Compound, Symmetry, Method, Nearest neighbours (O–H) [Å], Nearest neighbours (Tc–O) [Å], Nearest neighbours (Li–O) [Å]
LiTcO4·3H2O, No. 186, r2SCAN+rVV10, 0.97, 1.70, 2.11